Simulation summary

When LiSrAlIn₂P₄ in P4̄2m, no. 111 is calculated with PET-OMat-S (machine-learned potential) (remark: doubtful: the cell and its end members may not have kept one structure), the alloy formation enthalpy from the P4̄3m parent compounds LiSrIn₃P₄ and LiSrAl₃P₄ is -12.92 meV/atom.